Simulation summary

K$_4$Sn$_5$Si$_7$P$_{12}$ (space group Pm) by GGA-PBE → ΔH$_f$ -0.2 eV per atom
Ge$_2$SeTe (space group Pmc2$_1$) by rev-vdW-DF2 → ΔH$_f$ -0.1 eV per atom
Ti$_2$IrNiSi$_2$ (space group P2$_1$/m) by r²SCAN → ΔH$_f$ -0.9 eV per atom
Ta$_3$Nb$_2$Si$_4$C (space group Imm2) by optB88-vdW → ΔH$_f$ -0.1 eV per atom